Computed values

crystal; symmetry; theory; remark; result
Y2GeMoO8; I-4, No. 82; r2SCAN meta-GGA; signs depend on the cell's orientation; "linear electro-optic coefficient r41 -3.03 pm/V; linear electro-optic coefficient r63 -1.81 pm/V; linear electro-optic coefficient r51 -1.03 pm/V; linear electro-optic coefficient r13 -0.80 pm/V"
Ba3Si6O9N4; P3, No. 143; r2SCAN meta-GGA; signs depend on the cell's orientation; "linear electro-optic coefficient r51 0.33 pm/V; linear electro-optic coefficient r13 -0.28 pm/V; linear electro-optic coefficient r22 0.19 pm/V; linear electro-optic coefficient r11 0.13 pm/V; linear electro-optic coefficient r41 0.06 pm/V; linear electro-optic coefficient r33 0.00 pm/V"
ZnInGaTe2Se2; P1; r2SCAN and r2SCAN+rVV10; signs depend on the cell's orientation; "linear electro-optic coefficient r23 0.30 pm/V; linear electro-optic coefficient r61 0.29 pm/V; linear electro-optic coefficient r42 0.28 pm/V; linear electro-optic coefficient r13 0.06 pm/V; linear electro-optic coefficient r31 0.03 pm/V; linear electro-optic coefficient r51 0.00 pm/V"
Ba(OH)2·H2O; Pmc2_1, No. 26; r2SCAN and r2SCAN+rVV10; signs depend on the cell's orientation; "linear electro-optic coefficient r42 -0.68 pm/V; linear electro-optic coefficient r51 -0.52 pm/V; linear electro-optic coefficient r23 -0.40 pm/V; linear electro-optic coefficient r33 0.15 pm/V; linear electro-optic coefficient r13 0.02 pm/V"
polar orthorhombic ZrO2; -; r2SCAN meta-GGA; signs depend on the cell's orientation; "linear electro-optic coefficient r13 9.30 pm/V; linear electro-optic coefficient r33 -8.49 pm/V; linear electro-optic coefficient r23 2.91 pm/V; linear electro-optic coefficient r51 2.23 pm/V; linear electro-optic coefficient r42 1.38 pm/V"
Sr2As6O11; P1, No. 1; r2SCAN meta-GGA; signs depend on the cell's orientation; "linear electro-optic coefficient r21 -0.45 pm/V; linear electro-optic coefficient r63 0.43 pm/V; linear electro-optic coefficient r53 -0.39 pm/V; linear electro-optic coefficient r51 0.33 pm/V; linear electro-optic coefficient r31 -0.20 pm/V; linear electro-optic coefficient r52 0.13 pm/V"
ZnHgS2; Pmn2_1, No. 31; r2SCAN meta-GGA; signs depend on the cell's orientation; "linear electro-optic coefficient r33 7.63 pm/V; linear electro-optic coefficient r51 -4.25 pm/V; linear electro-optic coefficient r13 -4.15 pm/V; linear electro-optic coefficient r23 -2.17 pm/V; linear electro-optic coefficient r42 -1.74 pm/V"
InSbSe; Cm, No. 8; r2SCAN and r2SCAN+rVV10; signs depend on the cell's orientation; "linear electro-optic coefficient r42 1.32 pm/V; linear electro-optic coefficient r21 -0.80 pm/V; linear electro-optic coefficient r23 0.65 pm/V; linear electro-optic coefficient r62 0.08 pm/V"